Calculated properties

r²SCAN+rVV10 gives atomic chlorine adsorbed on the Si(100)-(2×1) surface with one NH2 and one H per dimer, all NH2 groups on the same side of the dimer row (coverage of 0.85 nm⁻²) (remark: a self-trapped state could be lower; the gap nearly closes, so it's sensitive to the cell and method; a bond of the surface opens) a shortest bond from adsorbate Cl to surface Si of 2.12 angstrom and a N-H(surf)···Cl hydrogen bond length (shortest, H···Cl) of 2.59 angstrom.
rev-vdW-DF2 gives adsorbed Cl atom on Si-terminated t-MoSi2(112) a shortest Cl–Si bond length between adsorbate and surface of 2.11 angstrom.
r²SCAN+rVV10 gives AlCl3 adsorbed on bare β-Si3N4(0001) (coverage 0.67 per nm², intact) (remark: the surface is metastable, as it has a lower form; at best metastable, as a reacted form is lower in r2SCAN+rVV10) a shortest bond from adsorbate Cl to surface Si of 2.17 angstrom, a shortest bond from adsorbate Al to surface N of 1.79 angstrom and a largest change in Al-Cl bond length on adsorption of 0.293 angstrom.
rev-vdW-DF2 gives atomic Cl adsorbed on Si-terminated C54-TiSi2(111) precovered with 8.8 Br per nm² (slab cell with a surface area of 1.36 nm²) (remark: the surface itself rearranges; an adsorbed state may be short-lived; the layer has a lower arrangement that the search missed; the search may have missed a lower arrangement of the layer; may include a further rebuilding of the surface; the layer is metastable) a shortest Cl–Si bond length between adsorbate and surface of 2.10 angstrom.